Computed values

1. Be2Al5Si2As9 (C222): HSE06 hybrid DFT theoretical direct gap Eg^dir 1.68 eV, theoretical band gap with SOC 1.57 eV, density 3.86 g/cc, energy above the convex hull of competing phases 22 meV atom⁻¹
2. Nd3NS3 (Pnma): HSE06 hybrid DFT (remark: 4f levels left out) theoretical direct gap Eg^dir 2.02 eV